Computed values

Compound & Symmetry & Case & Method & Remark & Substitution energy [eV] \\
\hline
Pb6S5Se & Pmmm & P substituting for S (site 3 of 3), 1 in 10 & N12 & doubtful: it includes the strain energy of another functional's geometry & 1.83 \\
hexagonal Ti₃AlC₂ (titanium aluminum carbide 312) & P6₃/mmc & Fe_Al, 1 out of 8 & r2SCAN & - & 1.91 \\
triclinic ordered CuIn₀.₇₅Al₀.₂₅Se₂ & P1 & Pb_In (site 1 of 3), 1 out of 6 & r2SCAN & - & 1.22 \\
trigonal InSb (indium antimonide) & P3m1 & Sn_Sb, 1 out of 18 & SevenNet-0 (machine-learned potential) & - & 0.39 \\
stannite Cu₂HgSiTe₄ & - & Bi_Te, 1 out of 16 & HSE06 & - & 1.44 \\
tetragonal LuCu₂O₄ & I4₁/a & Cd_Cu, 1 out of 8 & AM05 & doubtful: it includes the strain energy of another functional's geometry & -0.32 \\
cubic AuSnSb & F4̄3m & Ge_Sb, 1 out of 8 & AM05 & doubtful: it includes the strain energy of another functional's geometry & 0.25 \\
Fe₂NiTe₂ & - & Co_Fe in a sheet, 1 out of 8 & r2SCAN & doubtful & 0.11 \\